At the r2SCAN meta-GGA level, dissolved Mg in TaN (space group P-6m2) (rich limits set by the pure elements or spontaneous vacancies, ignoring other compounds) (remark: not checked against measurements) shows an equilibrium activation energy of diffusion as an interstitial, from its most stable site (Ta-rich) of 10.75 eV and an equilibrium activation energy of diffusion as an interstitial, from its most stable site (N-rich) of 13.41 eV. According to r2SCAN meta-GGA, In in solid solution in TiC (space group Fm-3m) (chemical-potential range limited by precipitation of the pure elements or by vacancies forming spontaneously, without other compounds as competing phases) (remark: not checked against measurements) has an equilibrium activation energy of diffusion as an interstitial, from its most stable site (Ti-rich) of 8.10 eV and an equilibrium activation energy of diffusion as an interstitial, from its most stable site (C-rich) of 8.79 eV. According to optB86b-vdW on r²SCAN geometries, dissolved Cu in NbSi2 (space group P6222) (rich limits set by the pure elements or spontaneous vacancies, ignoring other compounds) (remark: not checked against measurements) has an equilibrium activation energy of diffusion as an interstitial, from its most stable site (Nb-rich) of 3.28 eV and an equilibrium activation energy of diffusion as an interstitial, from its most stable site (Si-rich) of 2.48 eV. At the optB86b-vdW on r²SCAN geometries level, Mg in solid solution in HfN (space group Fm-3m) (chemical-potential range limited by precipitation of the pure elements or by vacancies forming spontaneously, without other compounds as competing phases) (remark: not checked against measurements) shows an equilibrium activation energy of diffusion as an interstitial, from its most stable site (Hf-rich) of 10.79 eV and an equilibrium activation energy of diffusion as an interstitial, from its most stable site (N-rich) of 12.45 eV. According to PBEsol on r²SCAN geometries, dissolved Nb in VN (space group P-6m2) (rich limits set by the pure elements or spontaneous vacancies, ignoring other compounds) (remark: not checked against measurements) has an equilibrium activation energy of diffusion as an interstitial, from its most stable site (V-rich) of 12.35 eV and an equilibrium activation energy of diffusion as an interstitial, from its most stable site (N-rich) of 15.10 eV. According to PBEsol on r²SCAN geometries, Pt in solid solution in Mo2C (space group Pbcn) (chemical-potential range limited by precipitation of the pure elements or by vacancies forming spontaneously, without other compounds as competing phases) (remark: not checked against measurements; a lower, disordered structure isn't counted; this route is in doubt) has an equilibrium activation energy of diffusion as an interstitial, from its most stable site (Mo-rich) of 4.81 eV and an equilibrium activation energy of diffusion as an interstitial, from its most stable site (C-rich) of 5.12 eV. At the PBEsol on r²SCAN geometries level, dissolved Be in Zr (space group P63/mmc) (remark: the same calculation in r2SCAN missed its lab check) shows an equilibrium activation energy of diffusion as an interstitial, from its most stable site of 1.31 eV. At the PBEsol on r²SCAN geometries level, Pt in solid solution in RuSi (space group Pm-3m) (chemical-potential range limited by precipitation of the pure elements or by vacancies forming spontaneously, without other compounds as competing phases) (remark: not checked against measurements) shows an equilibrium activation energy of diffusion as an interstitial, from its most stable site (Ru-rich) of 7.55 eV and an equilibrium activation energy of diffusion as an interstitial, from its most stable site (Si-rich) of 8.47 eV.